DFT results

crystal & space group & case & functional & remark & E_f [eV] \\
\hline
Ti₂NbHf₂C₅ & R3̄m & neutral Ti-on-Nb antisite defect (TiNb), 40-atom cell, chemical potentials of the pure elements & r2SCAN+SOC & doubtful: it includes the strain energy of another functional's geometry & -0.56 \\
Ga₂RhSr₆ & P31m & neutral vacant Sr site (VSr) (11-fold site), 27-atom cell, chemical potentials of the pure elements & BEEF-vdW & doubtful: it includes the strain energy of another functional's geometry & 1.21 \\